HSE06 (with r2SCAN's spin-orbit coupling added) run on Sn3WO6 [#15], gap: HSE06, wavelength: 405, thickness: 500 finished: calculated fundamental gap including spin–orbit effects = 2.63 eV, calculated lowest direct gap minus fundamental gap (SOC included) = 0.00 eV
hybrid DFT (HSE06) run on V2As24O41 [#16] finished: calculated fundamental gap including spin–orbit effects = 3.26 eV
r2SCAN's bands with HSE06's correction to the gap (with spin-orbit coupling) run on ordered ZnGeAs0.5P1.5 [#5], temperature: 600, carriers: electrons, doping: 19 finished: calculated fundamental gap including spin–orbit effects = 1.82 eV
r2SCAN's bands with HSE06's correction to the gap (with spin-orbit coupling) run on Sr3TaSb3O [#62], temperature: 600, carriers: holes, doping: 19 finished: calculated fundamental gap including spin–orbit effects = 1.29 eV
r2SCAN's bands with HSE06's correction to the gap (with spin-orbit coupling) run on Ag2MgSiTe4 [#82], temperature: 600, carriers: electrons, doping: 19 finished: calculated fundamental gap including spin–orbit effects = 1.58 eV
hybrid DFT (HSE06) run on ordered ZnSe0.875S0.125 [#216] finished: calculated fundamental gap including spin–orbit effects = 2.26 eV, density = 5.06 g/cm³, E_hull (compound itself excluded from the hull) = 5 meV atom⁻¹
hybrid DFT (HSE06) run on Na4Sc3InSi8O24 [#3] finished: calculated fundamental gap including spin–orbit effects = 6.65 eV
hybrid DFT (HSE06) run on ordered ZnTe0.875Se0.125 [#216] finished: calculated fundamental gap including spin–orbit effects = 1.57 eV
hybrid DFT (HSE06) run on ordered SiTe0.875Se0.125 [#160] finished: calculated fundamental gap including spin–orbit effects = 0.00 eV
r2SCAN's bands with HSE06's correction to the gap (with spin-orbit coupling) run on Cu2HgSiS4 [I-42m], temperature: 600, carriers: holes, doping: 19 finished: calculated fundamental gap including spin–orbit effects = 1.53 eV
hybrid DFT (HSE06) run on Y9Sc2Ga3S21 [#146] finished: calculated fundamental gap including spin–orbit effects = 2.97 eV, density = 3.93 g/cm³, E_hull (compound itself excluded from the hull) = 21 meV atom⁻¹
r2SCAN's bands with HSE06+D3's correction to the gap (with spin-orbit coupling) run on CdAlSbTe [#160], temperature: 900, carriers: electrons, doping: 19 finished: calculated fundamental gap including spin–orbit effects = 1.78 eV
r2SCANh run on ordered Rb0.8Na0.2NbO3 [#6] finished: calculated fundamental gap including spin–orbit effects = 3.04 eV, density = 5.26 g/cm³, E_hull (compound itself excluded from the hull) = 35 meV atom⁻¹
r2SCAN's bands with HSE06's correction to the gap (with spin-orbit coupling) run on ordered AlSb0.125As0.875 [#216], temperature: 600, carriers: electrons, doping: 19 finished: calculated fundamental gap including spin–orbit effects = 1.53 eV
hybrid DFT (HSE06) run on ZrGe7O16 [#71] finished: calculated fundamental gap including spin–orbit effects = 3.82 eV, density = 6.08 g/cm³, E_hull (compound itself excluded from the hull) = 62 meV atom⁻¹
hybrid DFT (HSE06) run on CaIn10O16 [#160] finished: calculated fundamental gap including spin–orbit effects = 2.34 eV